formula	symmetry	method	remark	result	observed
Sr6CaHf(BO3)6	R-3	r²SCAN	-	electronic permittivity 3.04; ionic permittivity 8.62; refractive index 1.74; birefringence 0.022; reflectance below the gap 0.073; electronic polarisability 39.2 Å³ per formula unit	-
PbSeO4	P21/c	r²SCAN	-	electronic permittivity 3.81; ionic permittivity 17.8; refractive index 1.95; birefringence 0.065; reflectance below the gap 0.104; electronic polarisability 10.5 Å³ per formula unit	refractive index = 1.98 (at 589 nm, greatest principal value)
La13Gd3O24	C2	r2SCAN and HSE06	-	electronic permittivity 3.74; ionic permittivity 13.0; refractive index 1.93; birefringence 0.003; reflectance below the gap 0.101; electronic polarisability 81.4 Å³ per formula unit	-
Tl2LaP2S7	C2/m, No. 12	r2SCAN and r2SCAN+rVV10	has imaginary modes	electronic permittivity 5.66; refractive index 2.38; birefringence 0.132; reflectance below the gap 0.167; electronic polarisability 43.8 Å³ per formula unit; highest polar longitudinal frequency 633 cm-1	-
orthorhombic Sr2SiO4	-	HSE	-	electronic permittivity 3.00; refractive index 1.73; birefringence 0.037; reflectance below the gap 0.072; electronic polarisability 9.30 Å³ per formula unit	refractive index = 1.7275 (orthorhombic, at 589 nm, least principal value)
Mg2In3TiS8	R-3m	HSE	-	electronic permittivity 5.72; refractive index 2.39; birefringence 0.081; reflectance below the gap 0.168; electronic polarisability 44.8 Å³ per formula unit	-
La2ZrSe5	Pnma, No. 62	r2SCAN and r2SCAN+rVV10	-	electronic permittivity 9.75; ionic permittivity 11.9; refractive index 3.12; birefringence 0.150; reflectance below the gap 0.265; electronic polarisability 35.3 Å³ per formula unit	-
Sr3(BO3)2	R-3c	HSE	-	electronic permittivity 2.85; refractive index 1.69; birefringence 0.114; reflectance below the gap 0.065; electronic polarisability 13.5 Å³ per formula unit	-
BaFe4O7	P63/m	r2SCAN+U and HSE06	-	electronic permittivity 4.64; ionic permittivity 9.88; refractive index 2.15; birefringence 0.032; reflectance below the gap 0.134; electronic polarisability 20.9 Å³ per formula unit	-
Li6VCl8 Suzuki phase	-	HSE	-	electronic permittivity 2.89; refractive index 1.70; birefringence 0.000; reflectance below the gap 0.067; electronic polarisability 24.9 Å³ per formula unit	-
Ba3Bi2O8	R-3m, No. 166	r²SCAN	has imaginary modes	electronic permittivity 4.03; refractive index 2.01; birefringence 0.063; reflectance below the gap 0.112; electronic polarisability 29.0 Å³ per formula unit; highest polar longitudinal frequency 714 cm-1	-
Bi2W3O10(TeO3)2	C2/c	HSE	-	electronic permittivity 4.92; refractive index 2.22; birefringence 0.097; reflectance below the gap 0.143; electronic polarisability 43.3 Å³ per formula unit	-